Computed values

crystal, space group, functional, remark, electron effective mass [m_e]
BaCa2SrNb2O9, "P-3m1, no. 164", DFT (PBEsol), -, 0.80
ScSeH, P-6m2, MS2, -, 0.30
TlGeSbBr6, P312, WC, doubtful, 0.37
ordered PtAs0.5P1.5, "P2_1, no. 4", DFT (PBEsol), -, 0.19